| compound | system | method | mean density of states in a window of roughly ±0.2 eV centred on E_F [states/eV per atom] |
|---|---|---|---|
| chromium tetraphosphide (CrP4) | (001) slab, ≈11 Å thick, P → Sb substitution at the outermost P sites | r²SCAN | 0.439 |